hybrid DFT (HSE06) gives the (101̄0) face of Mg₂Co₃Ga (P6₃/mmc, No. 194) (12.6 Å film) (remark: doubtful) a work function of 3.60 eV.